First-principles data

A neutral Co_In center in Y3Co3In in Cmcm, orthorhombic (calculated in a cell of 42 atoms) was studied in r2SCAN meta-GGA, where its average displacement of first-nearest-neighbor atoms away from the defect site equals -0.363 Å and its largest atomic shift in the host crystal equals 0.425 Å.

A neutral V_F center in K2RuF6 in P-3m1, trigonal (calculated in a cell of 27 atoms) was studied in r2SCAN meta-GGA, where its average displacement of first-nearest-neighbor atoms away from the defect site equals -0.085 Å and its largest atomic shift in the host crystal equals 0.345 Å.